Simulation summary

1. WRuO5 (#51): r²SCAN density of states N(E) averaged over approximately EF ± 0.4 eV 0.184 states/eV per atom
2. Nb5Te4 (#87), neutral carbon interstitial, 27-atom supercell: PBEsol density of states N(E) averaged over approximately EF ± 0.4 eV 0.615 states/eV per atom